Calculated properties

| Crystal | Symmetry | Case | Functional | Remark | Result |
|---|---|---|---|---|---|
| Ru | Fm-3m | tensile loading in the [221] direction, uniaxial stress state | r²SCAN | past the first instability in r2SCAN | stiffness of the softest long-wavelength acoustic wave (at 5% tensile strain) 107.4 GPa; stiffness of the softest long-wavelength acoustic wave (at 7.5% tensile strain) 101.4 GPa; stiffness of the softest long-wavelength acoustic wave (at 12.5% tensile strain) 41.0 GPa |
| acetylacetone (enol) adsorbed on bare Nb(110) | - | coverage 0.81 per nm², intact | rev-vdW-DF2 | at best metastable, as a reacted form is lower in r2SCAN+rVV10 | shortest bond from adsorbate C to surface Nb 2.27 Å |
| interstitial H near the interface of GeO2 on Ge(111) | - | 1.2 Å into the amorphous GeO2 from interface 1, bonded to 1 O at charge +1, bonded to 1 O at charge -1 | TASK | one site in one model; shallow levels aren't counted; the H stays a proton, with its electrons on the stack's own atoms | stable charge with the Fermi level at the VBM of Ge 1 e; stable charge with the Fermi level at the CBM of Ge -1 e |
| β-Ga2O3, clean (010) surface | - | ordered monolayer of the amine C18H39N (R-NH2 → RNH2*, R = octadecyl), 1.46 molecules/nm², 1 per cell | rev-vdW-DF2 | this kind of calculation missed its lab check; such tilts were far too large | tilt of the tails from the surface normal 75 degrees |
| gas-phase proton-transfer reaction AlF3 + HBr → AlBrF2 + HF | - | - | transition-state theory with Eckart tunneling on PW6B95-D3(BJ)//ωB97X-D3(BJ) | the same calculation in ωB97M-V missed its lab check on rates; overstated, as the saddle lies below the reactants | log10 of the rate constant in cm³ molecule⁻¹ s⁻¹ (100 °C, high-pressure limit) -12.4; log10 of the rate constant in cm³ molecule⁻¹ s⁻¹ (200 °C, high-pressure limit) -11.6; log10 of the rate constant in cm³ molecule⁻¹ s⁻¹ (300 °C, high-pressure limit) -11.4; log10 of the rate constant in cm³ molecule⁻¹ s⁻¹ (400 °C, high-pressure limit) -11.4 |
| bare β-Si3N4(0001) | - | reaction SiH2(NEt2)2 → SiH2(NEt2)* + NEt2* (dissociative adsorption), simulation box cross-sectional area: 1.50 nm2 | HSE06-D3(BJ)//r²SCAN+rVV10 | r2SCAN+rVV10 missed its lab check on barriers; other bonds change too | reverse barrier 4.68 eV |
| reactant complex of the gas-phase protolysis CoCl2 + (CH3)3CNH2 → Co((CH3)3CNH)Cl + HCl | - | S = 3/2 | ωB97M-V//ωB97X-D3(BJ) | not checked against measurements | enthalpy at 298 K relative to the separated reactants -132.8 kJ/mol |
| 3C-GaP | - | O–Zn complex (O_P–Zn_Ga), charge 0, atom: Zn with 3 P at 2.29 Å, part of the defect | r²SCAN ΔSCF | such values missed their lab check, which had only other elements; one k-point can split like atoms by about 0.3 eV | core-level Zn 2p binding-energy shift (relative to Zn on Ga's site at charge -1) 0.92 eV; initial-state part of the Zn 2p shift (relative to Zn on Ga's site at charge -1) 0.71 eV; final-state (screening) part of the Zn 2p shift (relative to Zn on Ga's site at charge -1) 0.21 eV |
| the aqueous cleavage of the Mo-O bond of MoO2(OH)-OMoO2OH (a cluster model of MoO3) by HF2⁻ | - | 3 further explicit waters, etchant at 1 mol/L, a path on which the metal first binds the new group | ωB97M-V/SMD//B3LYP-D4 | this method missed its lab check; includes the metal's uptake of water; the metal may hold too few waters; forms with a further bridge, which can be much lower, were left out | Gibbs energy of the product complex relative to the separated reactants (25 °C) -40.8 kJ/mol |
| bare molybdenum (110) substrate | - | band of the bend of CH bonded to two C and two Mo (mixed with the bend of CH bonded to two C and Mo; the 4th highest in wavenumber of 5 such; 2 modes per cell) at the reacting site after the step C5H5* → C5H4* + H* (earlier: Cp is adsorbed alone), computational cell 1.1 nm² in area | rev-vdW-DF2 | not checked against measurements; the product may have lower forms | infrared intensity (per cell, field normal to the surface) 0.7 km/mol |
| the aqueous cleavage of the Si-B bond of SiF3-BH3⁻ (a cluster model of boron-doped silicon) by F⁻ | - | 3 further explicit waters, etchant at 1 mol/L, associative path | ωB97M-V/C-PCM//B3LYP-D4 | this method missed its lab check; continuum solvation is poor at so high a charge | Gibbs energy of the product complex relative to the separated reactants (25 °C) -67.2 kJ/mol |
| third transition state in the aqueous cleavage of the Si-Si bond of SiH2(SiH3)-SiH3 (a cluster model of silicon) by F⁻ | - | 4 further explicit waters, etchant at 1 mol/L, associative path; at this point: 2 H transfers | B3LYP-D4/C-PCM | - | Si-Si distance (bond to the leaving group) 4.307 Å; magnitude of the imaginary frequency 1227 cm-1 |
| amorphous SiO2 of ordinary density, built by bond switching | - | reaction Si-O + HBr → Si-Br + H-O of one molecule with one Si-O bond, at one 1.61 Å bond picked as typical, with the attacked Si bonded to 4 O, and the leaving O to 2 Si at an angle of 146° to the bond | PBE0-D3(BJ) on r²SCAN+rVV10 geometries | not checked against measurements; the glass is a bond-switching model | energy of the molecule beside the bond before it reacts (relative to the free gas and the empty glass) 1.09 eV |
| gaseous Co(CO)4 | - | name: tetracarbonylcobalt | G0W0@ωB97X-D3(BJ)//ωB97X-D3(BJ) | not checked against measurements | binding energy of occupied level 7 (counted from the highest, with levels of like energy grouped) 15.0 eV; binding energy of occupied level 8 (counted from the highest, with levels of like energy grouped) 15.1 eV; binding energy of occupied level 9 (counted from the highest, with levels of like energy grouped) 16.1 eV; binding energy of occupied level 10 (counted from the highest, with levels of like energy grouped) 16.4 eV; binding energy of occupied level 11 (counted from the highest, with levels of like energy grouped) 16.8 eV; binding energy of occupied level 12 (counted from the highest, with levels of like energy grouped) 19.1 eV |
| non-crystalline Ga-Zn oxide of metal composition Ga:Zn = 5:1 | - | O atom (neighbours Ga at 1.79 Å (which has 4 O), Ga at 1.96 Å (5 O), Zn at 1.97 Å (4 O)), sample 8, generated by quenching, no defect introduced | HSE06 ΔSCF on r²SCAN geometries | not checked against measurements; a learned potential made the glass | core-level O 1s binding-energy shift (relative to its element's mean in the defect-free film) -0.49 eV |
| amorphous In-Ga-Zn-O (In:Ga:Zn = 1:1:4) | - | O atom (neighbours Ga at 1.91 Å (which has 4 O), Ga at 1.98 Å (4 O), Zn at 2.03 Å (4 O), In at 2.29 Å (5 O); 3.05 Å from the defect) at an O vacancy (charge +2; the missing O was bonded to 2 In and 2 Zn; nearest metals Zn at 2.2 Å, Zn at 2.2 Å, Ga at 2.7 Å, In at 2.8 Å and In at 2.9 Å) | r²SCAN ΔSCF | not checked against measurements; a learned potential made the glass; without the cell's charged background, about 0.2 eV higher per unit of positive charge | core-level O 1s binding-energy shift (relative to its element's mean in the defect-free film) 0.79 eV |
| Re_5 cluster on monolayer MoS2 | - | energetically best arrangement flat on the substrate | r²SCAN+rVV10 | - | shortest Re-Re distance within the cluster 2.23 Å; shortest distance to a surface S atom 2.27 Å; net Bader charge on the cluster 1.17 e; net Hirshfeld spin moment on the cluster 1.1 μB; adhesion energy against the free cluster frozen in this shape (positive if bound) 5.33 eV |
| one Na atom adsorbed on clean p(2×2)-reconstructed Ge(100) with asymmetric dimers | - | - | rev-vdW-DF2 | the same calculation in r2SCAN+rVV10 missed its lab check on metal adatoms; it lies within the top layers, so is no ordinary adatom | adsorption energy from the free atom (negative if bound) -1.838 eV |
| hexagonal La2O3 | P-3m1 | N–vacancy complex (N_O–Vac_La), charge -3, spin 1/2, on the O site with 6 La at a mean 2.73 Å, about C1 symmetry, nucleus: O with 4 La at 2.35 to 2.46 Å, 4.32 Å from the atom with the most spin | r²SCAN on HSE06 geometries | in a test radical the isotropic part was over 25% off the all-electron value | isotropic ¹⁷O hyperfine coupling a -1.01 MHz; axial ¹⁷O hyperfine coupling b (A∥ = a + 2b) -0.66 MHz |
| the third transition state in the aqueous cleavage of the Al-As bond of AlCl2(H2O)-AsH2 (a cluster model of AlAs) by H3PO4 | - | 3 further explicit waters, etchant at 1 mol/L, a path on which the metal first binds the new group; at this point: Al-As breaks | ωB97M-V/SMD//B3LYP-D4 | - | Al-As Wiberg bond order (bond to the leaving group) 0.12; intrinsic atomic orbital charge on the central Al 1.21 e; intrinsic atomic orbital charge on the leaving As 0.14 e |
| missing O atom near the interface of noncrystalline SiO2 with the β-Ga2O3(-201) surface | - | 2-coordinated site (all Si) in amorphous SiO2, 4.2 Å away from interface 2 | HSE06 | one site in one model; this method missed its lab check; includes rebonding | mass-weighted displacement ΔQ between the charge states (+1/0) 14.9 amu^½ Å |
| PtAl2 | Fm-3m | fluorite-type structure, in compression along [100], other stresses relaxed | r²SCAN | past the first instability in r2SCAN | transverse strain (along [010], at 24% compressive strain) 9.7 %; transverse strain (along [010], at 26% compressive strain) 10.4 %; transverse strain (along [010], at 28% compressive strain) 11.2 %; transverse strain (along [010], at 30% compressive strain) 12.1 % |
| the gas-phase dissociative ionization e⁻ + GeMe2(NMe2) → GeMe2 + NMe2⁺ (rearranged) + 2 e⁻ | - | - | B2GP-PLYP-D3(BJ)//ωB97X-D3(BJ) | not checked against measurements; a structure keeps a stray imaginary mode | thermochemical threshold energy at 0 K 7.82 eV |
| monoclinic ZrO2 | P21/c | N on O's site next to Si on Zr's site, charge 0, spin 1/2, on the O site with 4 Zr at a mean 2.21 Å, about C1 symmetry, nucleus: Zr with 6 O at 2.00 to 2.27 Å and 1 N at 2.86 Å, 2.86 Å from the atom with the most spin | DD-PBE0 on HSE06 geometries | this charge is never the stable one; the isotropic part lacks core polarization | axial ⁹¹Zr hyperfine coupling b (A∥ = a + 2b) -1.36 MHz |